Crystal & Space group & Method & Result \\
\hline
rhombohedral Ag4CaAs2 & R-3m, No. 166 & PET-OMat-S (machine-learned potential) & G_VRH 18.11 GPa; VRH Young's modulus 49.65 GPa; elastic stiffness constant C11 116.5 GPa; elastic stiffness constant C12 64.48 GPa; elastic stiffness constant C13 36.91 GPa; elastic stiffness constant C33 83.61 GPa \\
trigonal CdHgZn4Se6 & P3m1, No. 156 & PET-OMat-S+D3(BJ) (machine-learned potential) & G_VRH 20.20 GPa; VRH Young's modulus 54.11 GPa; elastic stiffness constant C11 81.24 GPa; elastic stiffness constant C12 43.37 GPa; elastic stiffness constant C13 37.74 GPa; elastic stiffness constant C33 107.6 GPa \\
rhombohedral Li2TlSbBr6 & R-3, No. 148 & PET-OMat-S (machine-learned potential) & G_VRH 6.31 GPa; VRH Young's modulus 16.28 GPa; elastic stiffness constant C11 26.59 GPa; elastic stiffness constant C12 9.20 GPa; elastic stiffness constant C13 7.06 GPa; elastic stiffness constant C33 18.43 GPa \\
cubic La3ScO & Pm-3m, No. 221 & SevenNet-l3i5 (machine-learned potential) & G_VRH 19.20 GPa; VRH Young's modulus 52.18 GPa; elastic stiffness constant C11 93.80 GPa; elastic stiffness constant C12 45.48 GPa; elastic stiffness constant C44 16.46 GPa; Poisson's ratio (Hill) 0.359 \\
monoclinic Lu2Si2Se7 & C2/m, No. 12 & MACE-MPA-0 (machine-learned potential) & G_VRH 19.95 GPa; VRH Young's modulus 52.23 GPa; Poisson's ratio (Hill) 0.309; v_L (polycrystal) 3.769 km s⁻¹; speed of sound (shear waves, polycrystal) 1.981 km s⁻¹; Debye temperature from elastic wave velocities 216.0 K \\
WRh3Al4 & Pmmm & SevenNet-l3i5 (machine-learned potential) & G_VRH 61.61 GPa; VRH Young's modulus 167.9 GPa; Poisson's ratio (Hill) 0.363; v_L (polycrystal) 5.680 km s⁻¹; speed of sound (shear waves, polycrystal) 2.635 km s⁻¹; Debye temperature from elastic wave velocities 366.2 K \\
BeAg2SiS4 & I-4 & PET-OMAD-S (machine-learned potential) & G_VRH 23.34 GPa; VRH Young's modulus 63.51 GPa; elastic stiffness constant C11 104.9 GPa; elastic stiffness constant C12 69.55 GPa; elastic stiffness constant C13 63.21 GPa; elastic stiffness constant C33 87.96 GPa \\
CuSnAsSe & R3m & SevenNet-l3i5 (machine-learned potential) & G_VRH 16.71 GPa; VRH Young's modulus 45.32 GPa; elastic stiffness constant C11 80.74 GPa; elastic stiffness constant C12 41.28 GPa; elastic stiffness constant C13 34.18 GPa; elastic stiffness constant C33 91.74 GPa \\
Ru4HfSi3 & Im-3m & PBEsol & G_VRH 117.8 GPa; VRH Young's modulus 307.3 GPa; highest Γ-point phonon frequency of the simulation cell 296.9 cm⁻¹; mixing energy relative to RuSi and RuHf in the Pm-3m structure 24.05 meV atom⁻¹; Poisson's ratio (Hill) 0.304; v_L (polycrystal) 6.340 km s⁻¹ \\
tetragonal Ba2SrZn & P4/mmm, No. 123 & PET-MAD-S 1.6 (machine-learned potential) & G_VRH 5.65 GPa; VRH Young's modulus 14.81 GPa; elastic stiffness constant C11 26.93 GPa; elastic stiffness constant C12 -0.07 GPa; elastic stiffness constant C13 11.26 GPa; elastic stiffness constant C33 19.34 GPa \\
Be2PbSiP4 & I-4 & PET-OMat-S (machine-learned potential) & G_VRH 48.18 GPa; VRH Young's modulus 119.0 GPa; elastic stiffness constant C11 122.1 GPa; elastic stiffness constant C12 50.51 GPa; elastic stiffness constant C13 52.39 GPa; elastic stiffness constant C33 119.8 GPa \\
Rb2Li2OBr2 & I4/mmm & MACE-MPA-0 (machine-learned potential) & G_VRH 8.83 GPa; VRH Young's modulus 22.58 GPa; elastic stiffness constant C11 29.83 GPa; elastic stiffness constant C12 28.08 GPa; elastic stiffness constant C13 3.53 GPa; elastic stiffness constant C33 29.08 GPa \\
rhombohedral Ga3AlAs2Sb2 & R3m, No. 160 & r2SCAN & G_VRH 37.11 GPa; VRH Young's modulus 92.43 GPa; elastic stiffness constant C11 113.3 GPa; elastic stiffness constant C12 36.12 GPa; elastic stiffness constant C13 29.55 GPa; elastic stiffness constant C33 127.5 GPa \\
orthorhombic In2GaAl3Sb6 & C222, No. 21 & PET-MAD-S 1.6 (machine-learned potential) & G_VRH 23.87 GPa; VRH Young's modulus 61.25 GPa; Poisson's ratio (Hill) 0.283; Vickers hardness H_V from an empirical formula 3.604 GPa; v_L (polycrystal) 3.997 km s⁻¹; speed of sound (shear waves, polycrystal) 2.199 km s⁻¹ \\
InGa2BAs4 & R3m & PET-MAD-S 1.6 (machine-learned potential) & G_VRH 40.02 GPa; VRH Young's modulus 100.6 GPa; elastic stiffness constant C11 117.9 GPa; elastic stiffness constant C12 40.56 GPa; elastic stiffness constant C13 36.66 GPa; elastic stiffness constant C33 163.8 GPa \\
RbOsF6 & R-3 & SevenNet-0 (machine-learned potential) & G_VRH 4.62 GPa; VRH Young's modulus 12.41 GPa; elastic stiffness constant C11 25.74 GPa; elastic stiffness constant C12 9.98 GPa; elastic stiffness constant C13 6.53 GPa; elastic stiffness constant C33 22.32 GPa \\